Calculated properties

When ZnInPTe (R3m) is calculated with derived from a search for surface states (r2SCAN+rVV10), the bulk bandgap retention at the surface with a semilocal functional is 97 %. When substitutional Sn (Sn_C) in rhombohedral C60 polymer (carbon) is calculated with r2SCAN+rVV10, against HSE06's band edges, the acceptor ionization energy is 1.00 eV, the deepest defect level measured from the nearest band edge is 0.32 eV, the defect luminescence band maximum is 0.87 eV and the classical capture barrier height in the configuration coordinate diagram is 1.45 eV.